Simulation summary

[HSE06] monoclinic CsVCl6 (C2/m, No. 12), (010) surface, film thickness 13.8 Å: ionization potential = 7.96 eV
[LDA] orthorhombic Ca2CuZn4Ge3 (C222, No. 21), Ga_Ge (4-fold site), 1 of 9 replaced: N(E) within ~0.4 eV of E_F = 0.281 states/eV per atom